Simulation summary

Compound  System  Method  Remark  GSFE [mJ/m²]
random hcp Ru$_{0.667}$Ir$_{0.333}$ at half of a 1/3[1$\bar{1}$00] displacement on (0001)  without segregation  r²SCAN  not checked against measurements  897
the midpoint of the slip by 1/6[11-2] on (111) in a random fcc Au0.5Pd0.5 alloy  without segregation  r²SCAN  not checked against measurements  164
midpoint of the 1/6[11$\bar{2}$](111) slip path in a random fcc Ag$_{0.5}$Au$_{0.5}$ alloy  without segregation  r²SCAN  not checked against measurements  97.7
the midpoint of the slip by 1/3[1-100] on (0001) in a random hcp Ti0.833Al0.167 alloy  without segregation  RPBE on r2SCAN geometries  not checked against measurements  294
midpoint of the 1/6[11$\bar{2}$](111) slip path in a random fcc Ag$_{0.917}$In$_{0.083}$ alloy  without segregation  PBEsol on r2SCAN geometries  not checked against measurements  102